Simulation summary

| Compound | experimental value | Theory | Electron barrier height [eV] |
|---|---|---|---|
| Co(0001) deposited on ilmenite-structured MgTiO₃(10−14) | - | r²SCAN+rVV10 with HSE06 band edges | 1.15 |
| Au(001) deposited on HfO₂(100) (polar orthorhombic hafnia type) | Au on HfO2: Schottky barrier for electrons = 3.7 eV (ALD film on (100) Si, internal photoemission) | r²SCAN+rVV10 with HSE06 band edges | 2.49 |